Simulation summary

Rh<sub>4</sub>Sb<sub>4</sub>SeS<sub>3</sub> (R3), (0001)-plane biaxial strain: +1.5%
functional: HSE06
mean electron effective mass: 1.80 electron masses

PbSnZn<sub>2</sub>Te<sub>4</sub> (P3m1)
functional: HSE12
mean electron effective mass: 0.50 electron masses

Ba<sub>4</sub>SiGe<sub>3</sub>N<sub>8</sub> (P-4)
functional: r²SCAN
mean electron effective mass: 0.97 electron masses

In<sub>7</sub>GaSe<sub>4</sub>S<sub>4</sub> (P3m1)
functional: rev-vdW-DF2
mean electron effective mass: 0.11 electron masses

Rn (P6<sub>3</sub>/mmc)
functional: SOGGA
mean electron effective mass: 0.37 electron masses

Sc<sub>3</sub>Al<sub>2</sub>N<sub>5</sub> (I-4m2)
functional: r²SCAN
mean electron effective mass: 0.90 electron masses

Sn<sub>2</sub>SeTe, isolated sheet, strained +2.4% along both in-plane axes
functional: PBEsol
mean electron effective mass: 0.12 electron masses

Mg<sub>3</sub>WO<sub>6</sub> (R3)
functional: TASK
mean electron effective mass: 2.72 electron masses